Calculated properties

When a (101)-oriented surface of sigma-phase Ta₂Al is calculated with r2SCAN meta-GGA, the E_surf is 2.6 J/m².
When the (01-12) surface of Li2ZrWO6 (R3) is calculated with GGA-PBEsol (remark: may be polar), the E_surf is 1.3 J/m².